{"compound": "WMo2Se4Te2", "system": "arsenic at the selenium position (AsSe) (site 2 of 4) in a sheet, 1 in every 12 substituted", "method": "r²SCAN", "remark": "doubtful", "vacuum work function [eV]": 5.67}
{"compound": "PdAgS4(010)", "space_group": "P2/c", "system": "film thickness 3.9 Å", "method": "HISS", "electronic density of states near the Fermi level (within about 0.2 eV) [states/eV per atom]": 0.274}
{"compound": "TiRhPtCu", "space_group": "P-1", "method": "HISS+SOC", "cell volume per atom [Å3/atom]": 13.6}
{"compound": "Fe2Pt2Ni5", "system": "(100) slab, about 12 Å thick, orientation given in the ordered crystal's axes, with palladium in place of the outermost nickel", "method": "DFT-LDA", "vacuum work function [eV]": 5.47}
{"compound": "Sc2ZrIn", "space_group": "I4/mmm", "method": "vdW-DF-cx", "electronic density of states near the Fermi level (within about 0.2 eV) [states/eV per atom]": 1.356, "mean Fermi speed [10⁵ m/s]": 2.171}
{"compound": "titanium(IV) sulfide (TiS2)", "space_group": "I41/amd", "system": "ruthenium at the titanium position (RuTi), 1 in every 8 substituted", "method": "WC", "remark": "doubtful: the moment doesn't fit the electron count, so bands are partly filled on this k-mesh", "total spin magnetic moment of the cell [Bohr magnetons]": 1.075, "max. atomic spin moment m_s [Bohr magnetons]": 0.566}
{"compound": "HfIrCoIn", "space_group": "F-43m", "system": "(110) surface, 9.0 Å film", "method": "GGA-PBEsol", "vacuum work function [eV]": 4.30}
{"compound": "V2Fe3Si", "space_group": "P63/mmc", "method": "vdW-DF2", "electronic density of states near the Fermi level (within about 0.4 eV) [states/eV per atom]": 1.230, "spin polarisation near the Fermi level [%]": 2.47, "max. atomic spin moment m_s [Bohr magnetons]": 1.403}
{"compound": "Ba2AgO4(001)", "space_group": "I4/mmm", "system": "film thickness 12.9 Å", "method": "GGA-PBEsol", "vacuum work function [eV]": 3.59}
{"compound": "GaAlSb2(100)", "space_group": "Pmn21", "system": "film thickness 8.7 Å", "method": "MS1", "electron affinity (EA) [eV]": 3.81}
{"compound": "Pt3Ni5", "space_group": "Cmmm", "method": "PBEsol+DMFT", "largest long-lived d-shell local moment in the paramagnetic state [Bohr magnetons]": 0.323, "largest instantaneous d-electron local moment [Bohr magnetons]": 1.063, "quasiparticle mass enhancement": 1.817}
{"compound": "Mg2Pd3Sn(10-10)", "space_group": "P-3m1", "system": "film thickness 3.9 Å", "method": "r²SCAN", "mean distance to the closest neighbouring atom [Å]": 2.589, "film thickness t from the outermost nuclear positions [Å]": 2.752, "minimum interatomic distance [Å]": 2.522}
{"compound": "Ta2CoAl3", "space_group": "P63/mmc", "method": "HSE03", "electronic density of states near the Fermi level (within about 0.4 eV) [states/eV per atom]": 0.543}
{"compound": "Y2Co4Si3P", "space_group": "P4mm", "system": "neutral silicon vacancy defect (VSi) (site 3 of 3), 40-atom host supercell, chemical potentials taken from the elemental phases", "method": "HSE", "remark": "doubtful: it includes the strain energy of another functional's geometry", "formation energy E_f [eV]": 2.95}
{"compound": "Fe4PtNi", "space_group": "Pmmm", "method": "GGA-PBEsol", "remark": "doubtful", "electronic density of states near the Fermi level (within about 0.2 eV) [states/eV per atom]": 0.918, "spin polarisation near the Fermi level [%]": -53.99}
{"compound": "Ge2Si5C(010)", "space_group": "Cm", "system": "film thickness 3.7 Å", "method": "PET-OMat-S (machine-learned potential)", "surface energy γ [J/m2]": 0.87}
{"compound": "MgY3Co8", "space_group": "R3m", "system": "neutral yttrium vacancy defect (VY) (next to 12 Co and 4 Y), 36-atom host supercell, chemical potentials taken from the elemental phases", "method": "MACE-MPA-0 (machine-learned potential)", "formation energy E_f [eV]": 1.13}
{"compound": "YPdAl5", "space_group": "P4/mmm", "method": "r²SCAN", "a-axis lattice constant [Å]": 4.303, "c lattice constant [Å]": 6.883}
{"compound": "Ga3AlAs2Sb2", "space_group": "Cm", "system": "(010) surface, 10.5 Å film", "method": "DFT-LDA", "electron affinity (EA) [eV]": 4.38}
{"compound": "SrRh2Sn2", "space_group": "P4/nmm", "system": "neutral rhodium antisite on the tin site (RhSn) (4-fold site), 30-atom host supercell, chemical potentials taken from the elemental phases", "method": "GGA-PBEsol", "formation energy E_f [eV]": 1.48}
{"compound": "V6SnGe", "space_group": "Pm-3", "system": "Ga substituting for Sn, 1 in 4", "method": "r²SCAN", "energy of substitution [eV]": -0.60}
{"compound": "Sc3VO7", "space_group": "C2221", "system": "molybdenum at the vanadium position (Mo_V), 1 in every 4 substituted", "method": "r²SCAN", "energy of substitution [eV]": 1.66}
{"compound": "Pt3Al", "space_group": "P4/mbm", "system": "Ag substituting for Al, 1 in 8", "method": "HSE", "electronic density of states near the Fermi level (within about 0.4 eV) [states/eV per atom]": 0.464}
{"compound": "Sn4S5Te3", "space_group": "Pm", "system": "neutral sulfur antisite on the tellurium site (STe) (site 2 of 3), supercell of 24 atoms", "method": "r2SCAN+D3(BJ)", "electronic density of states near the Fermi level (within about 0.4 eV) [states/eV per atom]": 0.117}